| compound | space group | case | method | result | expt. |
|---|---|---|---|---|---|
| rhombohedral InMgTeI | R3m, no. 160 | - | r2SCAN+rVV10 | ρ 4.46 g/cc; formation energy ΔE$_{cp}$ relative to the most competing phases 124 meV atom⁻¹; cohesive energy 2.79 eV atom⁻¹ | - |
| orthorhombic IrRh$_5$RuV | Immm, no. 71 | - | r²SCAN | mean imaginary relative permittivity ε″ due to interband transitions in the 800–2500 nm range 85.4; average 700–1350 nm optical absorption per particle volume for a small spherical nanoparticle in water 2.0 μm² per μm³; average 400–700 nm optical absorption per particle volume for a small spherical nanoparticle in water 6.2 μm² per μm³ | - |
| monoclinic Zn$_2$Ag$_2$GeSiTe$_6$ | P2$_1$, no. 4 | - | r2SCAN with the gap of HSE06, with independent particles | maximum principal index of refraction at λ = 1550 nm 3.07 | - |
| orthorhombic TiPt$_2$O$_6$ | Pnnm, no. 58 | - | r2SCAN+U | K$_0$ 234 GPa | - |
| cubic BiLa$_3$Se$_3$ | Pm-3m, no. 221 | - | r2SCAN+rVV10 | formation energy from the elements -1.78 eV atom⁻¹ | - |
| rhombohedral Ir$_3$NiLa$_2$ (0001) surface | R-3m, no. 166 | no spin | r²SCAN | specific surface energy 1.58 J/m² | - |
| cubic InSb$_3$O$_6$ | Ia-3, no. 206 | - | r2SCAN+rVV10 | average volume per atom 16.7 Å³/atom | - |
| tetragonal NiCa$_2$LiN$_2$ | P-4m2, no. 115 | double counting: following, bands: r2scan, kelvin: 600, wavelength: 5000 | r2SCAN+DMFT at 600 K with no U on the anions | calculated paramagnetic-state gap in the dynamical mean-field theory calculation of optical properties 0.0 eV; DMFT-calculated reflectivity R at λ = 5000 nm 71 %; flat-surface solar absorptivity calculated by DMFT 73 % | - |
| rhombohedral WZr$_3$C$_4$ | R-3m, no. 166 | - | r²SCAN | shear modulus 189 GPa; E 458 GPa | - |
| WSe2 | P63mc | - | an optimally tuned hybrid with spin-orbit coupling | calculated band gap E$_g$ 1.33 eV | WSe2 (P63/mmc): band gap = 1.21 eV (indirect, bulk) |
| orthorhombic Ti$_6$PdSr$_{18}$Ge$_2$O$_{36}$ | Fmmm, no. 69 | - | r2SCAN, of the electrons alone, at long wavelengths | real part of the refractive index 2.134; birefringence 0.069 | - |
| ScTi2Ru3 | P-3m1 | (01-11) surface | r²SCAN | vacuum work function 3.87 eV | - |